DFT results

At the mTASK level, TlK₂Br₃ (001) (Immm, no. 71) (film 13.9 angstroms in thickness) shows an IP of 5.3 eV.
At the rev-vdW-DF2 level, Nb₅Ta₄Hf (101) (P4/mmm, no. 123) (film 12.9 angstroms in thickness) shows an electronic density of states near the Fermi level (within about 0.2 eV) of 1.218 states/eV per atom.
At the DFT (LDA) level, YGe (100) (Pnma, no. 62) (film 15.8 angstroms in thickness) shows an electronic density of states near the Fermi level (within about 0.2 eV) of 0.629 states/eV per atom.
According to DFT-r2SCAN, Si substituting for As (site 1 of 2) in Sc6P2As3Sb (P-1) (1 in 9) has an electronic density of states near the Fermi level (within about 0.4 eV) of 0.160 states/eV per atom.
At the HSE12s level, NbCrCN (11-20) (R3m, no. 160) (film 9.2 angstroms in thickness) shows a total magnetic moment per atom of 0.5 μB per atom.
At the DFT-r2SCAN level, the (110) surface of ScHfRhCo (F-43m) (4.5 Å film) shows a surface energy γ of 1.8 J/m2.
At the r²SCAN+rVV10 level, Fe substituting for Pb in alpha-PbO₂ (25% Fe doping) shows a net spin magnetic moment per cell of 2.029 μB and a maximum local spin moment of 1.761 μB.
According to DFT-HSE06, the neutral Sn vacancy in SnNiNb (P6₃/mmc, no. 194) (36-atom supercell) has an electronic density of states near the Fermi level (within about 0.4 eV) of 0.490 states/eV per atom.
According to WC, Pd₄Nb (100) (I4/m, no. 87) (film 15.6 angstroms in thickness) has a calculated band-gap energy of 0.0 eV.
According to DFT-PBEsol, Pb₄S₃Se (001) (Pmmn, no. 59) (film 16.8 angstroms in thickness) has a surface energy γ of 0.4 J/m2.
According to BEEF-vdW, Fe substituting for Ni in Ga₂NiBa (Cmcm, no. 63) (1 of 8 replaced) (remark: doubtful: it includes the strain energy of another functional's geometry) has a substitution energy of 1.0 eV.
At the DFT-HSE06 level, CaSrBa₂Se₄ (P2/m, no. 10) shows a directionally averaged hole effective mass (harmonic mean) of 0.525 m_0.
At the DFT-HSE06 level, Rh₃FeSc₄ (100) (I4/mmm, no. 139) (film 4.5 angstroms in thickness) shows a total magnetic moment per atom of 0.3 μB per atom.
According to r²SCAN+D3(BJ), the neutral As vacancy (site 5 of 5) in Ga₈P₃As₅ (Cm, no. 8) (32-atom supercell, referenced to the pure elements) (remark: doubtful: it includes the strain energy of another functional's geometry) has an energy of formation of 3.6 eV.
According to GAM, Ta₄HfC₅ (110) (I4/mmm, no. 139) (film 8.9 angstroms in thickness) (remark: doubtful: it includes the strain energy of another functional's geometry) has a surface energy γ of 1.1 J/m2.
According to r²SCAN+D3(BJ), W substituting for Ti in AlTi₂Sr₃O₉ (P-3m1, no. 164) (1 of 6 replaced) has an electronic density of states near the Fermi level (within about 0.4 eV) of 0.252 states/eV per atom.
At the DFT-r2SCAN level, a neutral Mo-on-Zr antisite (8-fold site) in Zr3MoRh2 (P4/mmm) (24-atom cell) shows an electronic density of states near the Fermi level (within about 0.4 eV) of 0.826 states/eV per atom.
At the DFT-PBEsol level, BiCuCa (10-10) (P6₃mc, no. 186) (film 8.0 angstroms in thickness) shows an electronic density of states near the Fermi level (within about 0.2 eV) of 0.100 states/eV per atom.
According to HSEsol, Bi substituting for vanadium in V₂HfO₇ (Pa-3, no. 205) (1 of 8 replaced) has a calculated max. energy gap near EF of 3.608 eV and a calculated HOMO-LUMO gap of 3.608 eV.
At the r²SCANh level, Cu2NiSnO4 (P2/m) shows a calculated max. energy gap near EF of 1.672 eV, a calculated HOMO-LUMO gap of 1.672 eV and a maximum local spin moment of 1.718 μB.
At the DFT-HSE06 level, Pt₂MoSeS₄Te (P1, no. 1) (remark: doubtful: it includes the strain energy of another functional's geometry) shows an excess enthalpy over a mechanical mixture of Cm MoPt₂Se₅Te and Cm MoPt₂S₅Te of -3.056 meV/atom.
According to r²SCAN+D3(BJ), a neutral S vacancy in BiSAt (P21/m) (24-atom cell) has a mean outward NN displacement Δr around the defect of -0.144 Å and a greatest distance moved by any host atom of 0.353 Å.
According to r²SCAN+rVV10+SOC, the (100) surface of SrRhZn (P4/nmm) (9.0 Å film) has a surface energy γ of 1.1 J/m2.
According to r²SCAN+rVV10, Zn substituting for Co in CoAsO4 (Pnc2) (1 in 4) has a net spin magnetic moment per cell of 1 μB and a maximum local spin moment of 0.272 μB.
According to MACE-MPA-0+D3(BJ) (machine-learned potential), a sheet of SbAsO3 (P21/c) (1 layer) has a heat of formation of -1.4 eV atom⁻¹.
According to DFT-HSE06, Sn substituting for Al (site 4 of 4) in Al₂BP₂As (P3m1, no. 156) (1 of 16 replaced) has a calculated max. energy gap near EF of 1.186 eV and a calculated HOMO-LUMO gap of 0.000 eV.
At the DFT-HSE06 level, Sr₂P₂O₇ (110) (C2/m, no. 12) (film 5.7 angstroms in thickness) shows a calculated band-gap energy of 5.2 eV.
At the DFT-r2SCAN level, a neutral Zn vacancy in SrAg2Zn (R3m) (32-atom cell) shows a mean outward NN displacement Δr around the defect of -0.007 Å and a greatest distance moved by any host atom of 0.262 Å.
According to optPBE-vdW, Mg substituting for Si (site 1 of 2) in alpha-Si₃N₄ (1 of 12 replaced) (remark: doubtful: the moment doesn't fit the electron count, so bands are partly filled on this k-mesh) has a net spin magnetic moment per cell of 1.5 μB and a maximum local spin moment of 0.291 μB.
At the MS1 level, a neutral Pt-on-Si antisite defect (next to 4 Mo and 2 Pt) in Pt₂MoSi₃ (Pmc2₁, no. 26) (24-atom supercell, referenced to the pure elements) (remark: doubtful: it includes the strain energy of another functional's geometry) shows an energy of formation of 2.3 eV.
At the DFT-HSE06 level, a neutral La vacancy (next to 2 Al, 2 Bi and 8 La) in La6AlBi (P4/mmm) (32-atom cell) shows an electronic density of states near the Fermi level (within about 0.4 eV) of 1.003 states/eV per atom.
According to DFT-PBEsol, the (100) surface of Cs2MoOBr5 (I4mm) (11.2 Å film) has a maximum local spin moment of 0.436 μB.